First-principles data

An In atom (bonded to 5 O; 3.98 Å from the defect) at an O vacancy holding one H (charge +1; as H on metal; the missing O was bonded to 3 In and 1 Zn; nearest metals Zn at 2.0 Å, In at 2.1 Å, In at 2.2 Å, In at 2.8 Å and In at 3.5 Å) in a-InZnO (In:Zn = 2:1) was studied in LAK on r²SCAN geometries (remark: such values missed their lab check, which had only other elements; a learned potential made the glass; the sign means little, as η is near 1), where its C_Q(¹¹⁵In) equals -104 MHz.